{"formula": "surface reaction CH2C(O)CHC(CH2)O(ads) + O(ads) → CH2C(O)CHC(CH)O(ads) + OH(ads) on Pt(111)", "xc": "harmonic transition-state theory on r2SCAN+rVV10//rev-vdW-DF2", "remark": "the same calculation in rev-vdW-DF2 missed its lab check on barriers", "log10 of the forward rate constant in site⁻¹ s⁻¹ at 200 °C and unit coverages": -4.1, "log10 of the forward rate constant in site⁻¹ s⁻¹ at 300 °C and unit coverages": -1.1, "log10 of the forward rate constant in site⁻¹ s⁻¹ at 400 °C and unit coverages": 1.0, "log10 of the backward rate constant in site⁻¹ s⁻¹ at 300 °C and unit coverages": 0.8}
{"formula": "CH3OH* decomposition to CH3* and OH* over the Si-terminated (210) facet of HfSi (lattice parameters ordered b < c < a)", "xc": "harmonic transition-state theory on rev-vdW-DF2", "remark": "this method missed its lab check on barriers", "lg(k_fwd/s⁻¹) at 200 °C": 1.4, "lg(k_fwd/s⁻¹) at 300 °C": 3.7, "lg(k_fwd/s⁻¹) at 400 °C": 5.3, "log10 of the backward rate constant in site⁻¹ s⁻¹ at 300 °C and unit coverages": -4.3, "reactive sticking coefficient at 300 °C (log10)": -2.8}
{"formula": "the reaction Ru(dmbd)* → Ru(CH3C(CH)C(CH2)CH3)* + H* on Al/Ru-terminated RuAl(110)", "case": "dmbd: 2,3-dimethylbutadiene", "xc": "harmonic transition-state theory on RPBE//rev-vdW-DF2", "remark": "the barrier may be too low, as DFT didn't follow the whole path", "lg(k_fwd/s⁻¹) at 200 °C": 5.1, "lg(k_fwd/s⁻¹) at 300 °C": 6.4, "lg(k_fwd/s⁻¹) at 400 °C": 7.3, "log10 of the backward rate constant in site⁻¹ s⁻¹ at 300 °C and unit coverages": 9.9}
{"formula": "reaction Mo(CH2CHCH2)Cp(CO)2* → Mo(cyclo[CCHCHCHCH])(CH2CHCH2)(CO)2* + H* on Mo(110) precovered with 9.1 CO per nm²", "case": "periodic surface cell of 1.75 square nanometres", "xc": "harmonic transition-state theory on RPBE//rev-vdW-DF2", "remark": "the barrier may be far too high, as the path may not begin at the reactant's lowest pose; may be too fast, as any rise to the separated fragments isn't counted; the reactant is unbound in this method, so this means little", "lg(k_fwd/s⁻¹) at 200 °C": -13.1, "lg(k_fwd/s⁻¹) at 300 °C": -8.3, "lg(k_fwd/s⁻¹) at 400 °C": -5.0}
{"formula": "Ta(CH3O)2(NH2)* dissociation into Ta(CH3O)2* + NH2* on the nitrogen-terminated (10-11) surface of ε-TaN", "xc": "harmonic transition-state theory on r2SCAN+rVV10//rev-vdW-DF2", "remark": "the same calculation in rev-vdW-DF2 missed its lab check on barriers", "lg(k_fwd/s⁻¹) at 200 °C": 6.9, "lg(k_fwd/s⁻¹) at 300 °C": 8.2, "lg(k_fwd/s⁻¹) at 400 °C": 9.1, "log10 of the backward rate constant in site⁻¹ s⁻¹ at 300 °C and unit coverages": 3.3}
{"formula": "reaction Co(tmeda)Cl2* → Co(tmeda)Cl* + Cl* on Co/Si-terminated CoSi(100) precovered with 5.1 CH3 per nm²", "case": "1.56 nm² cell, tmeda: tetramethylethylenediamine", "xc": "harmonic transition-state theory on r2SCAN+rVV10//rev-vdW-DF2", "remark": "the same calculation in rev-vdW-DF2 missed its lab check on clean surfaces' barriers; the energy of spin polarization is rev-vdW-DF2's; the barrier may be too high, as the path starts above the reactants' lowest state; the slab's lower magnetic state isn't used; may be too fast, as any rise to the separated fragments isn't counted; may be off by tenths of an eV, from the treatment of spin", "lg(k_fwd/s⁻¹) at 200 °C": 1.0, "lg(k_fwd/s⁻¹) at 300 °C": 3.0, "lg(k_fwd/s⁻¹) at 400 °C": 4.3}
{"formula": "decomposition of CH3C(CH2)NCH2* into CH3C(CH2)NCH* and H* over Ni/Si-terminated NiSi(010) (lattice constants ordered b < a < c)", "xc": "harmonic transition-state theory on r2SCAN+rVV10//rev-vdW-DF2", "remark": "the same calculation in rev-vdW-DF2 missed its lab check on barriers", "lg(k_fwd/s⁻¹) at 200 °C": -1.9, "lg(k_fwd/s⁻¹) at 300 °C": 0.8, "lg(k_fwd/s⁻¹) at 400 °C": 2.6, "log10 of the backward rate constant in site⁻¹ s⁻¹ at 300 °C and unit coverages": 4.4, "reactive sticking coefficient at 300 °C (log10)": 0.0}
{"formula": "splitting of Al(C2H5)3* into Al(C2H5)2* and C2H5* on the aluminum-terminated (110) face of Al3Ti already carrying 10.0 adsorbed chlorine atoms per square nanometer", "case": "periodic surface cell of 1.4 square nanometres", "xc": "harmonic transition-state theory on rev-vdW-DF2", "remark": "this method missed its lab check on clean surfaces' barriers; the surface itself rearranges; the layer has a lower arrangement that the search missed; may include a further rebuilding of the surface; no saddle was found on the path; may be too fast, as any rise to the separated fragments isn't counted", "lg(k_fwd/s⁻¹) at 200 °C": 7.5, "lg(k_fwd/s⁻¹) at 300 °C": 8.8, "lg(k_fwd/s⁻¹) at 400 °C": 9.8}